We ran optB88-vdW//rev-vdW-DF2 on the reaction CCCHCC* → CCHCC* + C* on Al/Cu-terminated θ-CuAl2(101) (remark: not checked against measurements; the surface itself rearranges) and found that its surface reaction energy ΔE, each adsorbate in its own cell is 0.75 eV.
When the elementary step Mo(HI)(NH)I* → Mo(NH)I* + HI* on the Mo/N termination of β-Mo<sub>2</sub>N(001) is calculated with r2SCAN+rVV10//rev-vdW-DF2 (remark: this method puts whole depositions too far uphill; the program warned about an electronic state), the surface reaction energy ΔE, each adsorbate in its own cell is -0.33 eV.
When SiH<sub>4</sub>(a) → SiH<sub>3</sub>(a) + H(a) on Si-terminated NiSi<sub>2</sub>(111) predosed to a coverage of 9.5 Cl atoms/nm² (slab cell with a surface area of 1.15 nm²) is calculated with RPBE//rev-vdW-DF2 (remark: not checked against measurements; the surface itself rearranges; the layer rearranges into a higher form than its reference, and a lower one may exist), the surface reaction energy ΔE, each adsorbate in its own cell is 1.41 eV.
When the reaction Al(CH3CH(CH2)CH3)2(Cp)* → Al(CH3CH(CH2)CH3)2* + (Cp)* on Al-terminated D023-ZrAl3(110) is calculated with r2SCAN+rVV10//rev-vdW-DF2 (remark: this method puts whole depositions too far uphill), the surface reaction energy ΔE, each adsorbate in its own cell is -0.67 eV.
We ran RPBE//rev-vdW-DF2 on the reaction H2* + Cl* → HCl* + H* on Al-terminated Al3Ta(110) precovered with 8.6 Cl per nm² (1.4 nm² cell) (remark: not checked against measurements; the surface itself rearranges; an adsorbed state may be short-lived; the layer rearranges into a lower form than its reference; the layer has a lower arrangement that the search missed; may include a further rebuilding of the surface) and found that its surface reaction energy ΔE, each adsorbate in its own cell is -0.13 eV.
We ran RPBE//rev-vdW-DF2 on the surface reaction SiH<sub>3</sub>CH<sub>3</sub>(ads) → SiH<sub>2</sub>CH<sub>3</sub>(ads) + H(ads) on Co/Si-terminated CoSi(100) initially covered with 8.5 Cl adatoms per nm² (slab cell with a surface area of 1.17 nm²) (remark: not checked against measurements; the surface itself rearranges; the layer rearranges into a higher form than its reference, and a lower one may exist) and found that its surface reaction energy ΔE, each adsorbate in its own cell is 1.25 eV.
When the reaction SiH3* → SiH2* + H* (decomposition of an adsorbed fragment; the group's H moves to a surface Si atom that is two bonds from its site) at the two atoms of one dimer (Si-SiH3 and Si-H) on otherwise clean silicon(001)-2×1, strained by +3.0% in-plane (in-plane supercell area 2.51 nm²) is calculated with HSE06-D3(BJ)//r2SCAN+rVV10 (remark: not checked against measurements; a bare dimer is flat rather than buckled in some state; on this stretched face a flat dimer may be lower), the reaction energy to the product, at the best site found is -0.70 eV.
When the conversion of Al(C<sub>2</sub>H<sub>5</sub>)* + H* to Al* + C<sub>2</sub>H<sub>6</sub>* over NiAl(100) with Al termination is calculated with rev-vdW-DF2 (remark: this method puts whole depositions too far uphill), the surface reaction energy ΔE, each adsorbate in its own cell is 0.34 eV.
When the reaction SiC(CH3)(CHC(CH3)(O))(O)* → acac* + Si* on Rh(100) (acac: acetylacetonate) is calculated with r2SCAN+rVV10//rev-vdW-DF2 (remark: not checked against measurements), the surface reaction energy ΔE, each adsorbate in its own cell is -1.48 eV.
When the reaction SiH3CH3* → SiH2CH3* + H* on Si-terminated CoSi2(111) precovered with 2.7 Me-amd per nm² (1.49 nm² cell, Me-amd: N,N'-dimethylacetamidinate) is calculated with RPBE//rev-vdW-DF2 (remark: not checked against measurements; the layer rearranges into a lower form than its reference; an adsorbed state may be short-lived; the layer has a lower arrangement that the search missed), the surface reaction energy ΔE, each adsorbate in its own cell is -0.33 eV.
When the reaction SiBr2I* → SiBrI* + Br* on Sc/Si-terminated ScSi(010) (axes c < a < b) is calculated with rev-vdW-DF2 (remark: not checked against measurements), the surface reaction energy ΔE, each adsorbate in its own cell is -0.99 eV.
We ran r2SCAN on r2SCAN+rVV10 geometries on the reaction Hf-O + H2 → Hf-H + H-O of one molecule with one Hf-O bond in amorphous HfAl<sub>2</sub>O<sub>5</sub> network (one 2.07 Å Hf–O bond selected for low product energy, attacked Hf with 7 O neighbours, leaving O with 2 Al and 1 Hf neighbours at 103° and 104° to the bond) (remark: the same calculation in r2SCAN+rVV10 missed its lab check on reaction energies; a learned potential made the glass; other bonds change too; the search is unsure in glasses with a metal; the attacked bond doesn't fully break) and found that its Δ<sub>r</sub>E relative to the infinitely separated molecule and glass, negative if exoergic is 0.64 eV.